Computed values

crystal & symmetry & functional & electric field gradient V$_{zz}$ at Hg [×10²¹ V/m²] & EFG asymmetry parameter η at the Hg site & magnitude of the Hg quadrupole coupling constant [MHz] & maximum mercury nuclear quadrupole resonance (NQR) frequency [MHz] \\
\hline
HgNpCl5 & P-1 & r2SCAN+rVV10 & -39.3 & 0.25 & 368 & 186 \\